Calculated properties

FeNaBO3 (C2/c, No. 15) was studied in PBE+U, where its largest local spin magnetic moment μ_spin equals 3.750 μB.

Within r2SCAN+rVV10, SnHfSe2Te2 (P3m1, No. 156) is found to have a calculated band-gap energy of 0.0 eV.